Computed values

We ran MACE-MPA-0 (machine-learned potential) on FeLaNiSi2 [I-4m2, tetragonal] and found that its bulk modulus B is 106 GPa.
We ran DFT-PBEsol on AgHgMg2Zn2 [C2/m, monoclinic] (+2.25% isotropic strain within the (001) plane) and found that its mean density of states in a window of roughly ±0.2 eV centred on E_F is 0.279 states/eV per atom and its direction-averaged in-plane stress σ_ip (positive for tension) is 3.107 GPa.
When brownmillerite Sr2In2O5 [Ima2] (-1.2% biaxial strain in the (100) plane) is calculated with DFT-r2SCAN, the distance from indium to the furthest atom in its first coordination sphere is 2.276 angstrom and the strain along the (100) plane normal is 1.280 %.
When Al3Cu2Ta3 [P3m1, trigonal] is calculated with DFT-HSE06, the calculated energy band gap is 0.0 eV.
We ran DFT-PBEsol on As3B2Ga2N [Cm, monoclinic] and found that its min. optical phonon freq. at Γ (imag. as negative) is -553.7 cm-1.
We ran optPBE-vdW on TaMnIrAl [F-43m] (remark: without LO-TO splitting) and found that its highest Γ-point phonon frequency is 299 cm-1.
When Se6SnTaTi [P3m1, trigonal] is calculated with DFT-r2SCAN, the mean density of states in a window of roughly ±0.2 eV centred on E_F is 0.329 states/eV per atom.
When CaIn5Li [P4/mmm, tetragonal] is calculated with PET-MAD-S 1.6 (machine-learned potential), the enthalpy of formation is -0.3 eV per atom.
We ran DFT-HSE06 on Hf3MgN4 [Pm-3m, cubic] (+3.6% shear, axes [001] and [110]) (remark: without LO-TO splitting) and found that its highest Γ-point phonon frequency is 565 cm-1.
We ran DFT (LDA) on H6InMnV [P312, trigonal] (remark: doubtful) and found that its V/N is 10 Å³/atom.
We ran DFT (LDA) on Mg2Cd2HgSeTe4 [Cm] and found that its harmonic mean of the directional hole effective masses is 0.184 m₀.
When ordered Rb0.8K0.2H [R-3m, rhombohedral] (-3% isotropic strain within the (0001) plane) is calculated with DFT-HSE06, the calculated energy band gap is 3.9 eV.
When Ba2BiO6Sn [Fm-3m, cubic] is calculated with vdW-DF-cx, the V/N is 16 Å³/atom.
We ran SOGGA on CoCu3Pt2 [Cmcm, orthorhombic] and found that its V/N is 12 Å³/atom.
We ran MACE-MPA-0+D3(BJ) (machine-learned potential) on Rb2ZnSe2 [Ibam] and found that its enthalpy of formation is -1.1 eV per atom.
We ran DFT-r2SCAN on FNa3Te [Pm-3m, cubic] (under 4 GPa) and found that its static ε_r is 7.